tetragonal Sc3Cu2Ga (No. 123) was studied in r2SCAN, where its magnetization M equals 0.00 μB per atom.